formula  space group  theory  result
MnCoRh2  P4/mmm  r2SCAN  colour CIELAB (L*) 82; colour CIELAB (a*) 0.00; colour CIELAB (b*) 4; colour CIELAB (C*) 4
tetragonal FePtSnO6  P42nm  r2SCAN+U  net moment 0.0 μB/atom
Cr2MoO8  Cmm2  r2SCAN+U+rVV10  elastic constant (C44) 29.2 GPa; elastic constant (C55) 16.6 GPa; elastic constant (C66) 57.3 GPa
hexagonal ordered Mg2RuGe0.5Si0.5  P-6m2  r2SCAN  mean Bader charge (Mg) 1.52 e; mean Bader charge (Ru) -2.54 e; mean Bader charge (Ge) -0.60 e; mean Bader charge (Si) -0.38 e
trigonal Cs3CaCd2F9  P-3m1  r2SCAN  volume 18 Å³/atom
MgRh4Zn5  C2/m  r2SCAN  colour CIELAB (L*) 81; colour CIELAB (a*) -1; colour CIELAB (b*) 6; colour CIELAB (C*) 6
rhombohedral Al3RhS6  R-3  r2SCAN  bulk modulus 88 GPa
orthorhombic La7As5Te  Cmcm  r2SCAN+rVV10  volume 31 Å³/atom
tetragonal Ta4Ru5In  P4/mmm  r2SCAN  unscreened plasma energy of free electrons 3.87 eV; least unscreened plasma energy over polarisations 1.16 eV; lowest plasmon 16.48 eV; sunlight absorbed by an opaque piece 45 %; daylight through a 10 nm film 17 %; width of hyperbolic range 0.00 eV
hexagonal Sc3RhPdPtGa3  P-6  r2SCAN  electrons per atom (filled shells, Pt 5d) 8.9; band centre from the Fermi level (filled shells, Pt 5d) -3.89 eV; electrons per atom (filled shells, Ga 4s) 1.2; band centre from the Fermi level (filled shells, Ga 4s) -6.69 eV; electrons per atom (filled shells, Ga 4p) 2.4; band centre from the Fermi level (filled shells, Ga 4p) -2.79 eV
trigonal Co2Ga3  P-3m1  r2SCAN  interband ε2 (0.5 eV) 53; interband ε2 (0.75 eV) 31; interband ε2 (1 eV) 18; interband ε2 (1.25 eV) 18; interband ε2 (1.5 eV) 15; interband ε2 (2 eV) 9.9
orthorhombic ZnNiTiO(PO4)2  Pnma  r2SCAN+U  magnetisation 0.14 T
tetragonal CsW2O6  I41/amd  r2SCAN+U  mean Bader basin volume (Cs) 36.1 Å³; mean Bader basin volume (W) 9.0 Å³; mean Bader basin volume (O) 14.0 Å³
orthorhombic Cs2InAs  Amm2  r2SCAN  r2SCAN gap without the coupling 0.42 eV
rhombohedral Na3PbIn3Br8  R-3m  r2SCAN+rVV10  electrons per atom (filled shells, Br 4p) 5.5; band centre from the valence band top (filled shells, Br 4p) -2.34 eV
rhombohedral SrZrAs2  R-3m  r2SCAN+rVV10  field gradient Vzz (Sr) -1.42 ×10²¹ V/m²; field gradient's asymmetry (Sr) 0.00; quadrupole coupling size (Sr) 10.4 MHz; highest NQR line (Sr) 1.74 MHz; field gradient Vzz (Zr) -1.97 ×10²¹ V/m²; field gradient's asymmetry (Zr) 0.00
monoclinic HfNb5C6  C2/m  r2SCAN  electrons per atom (filled shells, Hf 5d) 2.9; electrons per atom (filled shells, Nb 4d) 3.8; electrons per atom (filled shells, C 2p) 3.3; band centre from the Fermi level (filled shells, C 2p) -4.33 eV
MnCoRhSb  F-43m  r2SCAN  interband ε2 (0.5 eV) 20; interband ε2 (0.75 eV) 5.0; interband ε2 (1 eV) 2.1; interband ε2 (1.25 eV) 2.8; interband ε2 (1.5 eV) 3.9; interband ε2 (2 eV) 12
tetragonal HfNbMn2  P4/mmm  r2SCAN  plasma frequency 2.86 eV; rms Fermi velocity 3.19 ×10⁵ m/s; resistivity times mean free path 21.9 ×10⁻¹⁶ Ω m²; lowest plasma frequency 2.02 eV; highest plasma frequency 3.20 eV; resistivity times mean free path along best axis 18.7 ×10⁻¹⁶ Ω m²
monoclinic Sr2LaNi4Ga2  C2/m  r2SCAN  absorption of a small sphere in water (400 to 700 nm) 22 μm²/μm³; absorption of a small sphere in water (700 to 1350 nm) 6.2 μm²/μm³
tetragonal HfRhPtIn  I-4m2  r2SCAN  volume 17 Å³/atom
Ti5MoFe4  P4/mmm  r2SCAN  mean Bader basin volume (Ti) 9.6 Å³; mean Bader basin volume (Mo) 19.6 Å³; mean Bader basin volume (Fe) 16.4 Å³
tetragonal SrLa3V4O16  P-4m2  r2SCAN  log moment slope with log volume 0.46; hydrostatic bulk modulus 99.0 GPa
orthorhombic Dy3Pt2Ga9  Immm  r2SCAN  mean Bader charge (Dy) 1.55 e; mean Bader charge (Pt) -1.44 e; mean Bader charge (Ga) -0.19 e